Computed values

* InGaZnO4 (amorphous), In atom (with a share of the trapped electrons; neighbours O at 2.07, 2.19, 2.33 and 2.43 Å; nearest metal In at 2.92 Å; 2.65 Å from the defect) at interstitial H (charge -1; as a hydroxyl; nearest metals Zn at 2.4 Å, Ga at 2.6 Å, In at 2.6 Å, In at 2.9 Å and Zn at 3.2 Å): LAK on r²SCAN geometries (remark: such values missed their lab check, which had only other elements; a learned potential made the glass; it may ionize in a larger cell; metals trap two of the electrons, and in HSE06 such forms are almost never as stable as charge +1; includes a lasting rearrangement of the glass) C_Q (e²qQ/h) of ¹¹⁵In -353 MHz, quadrupolar asymmetry parameter ηQ 0.27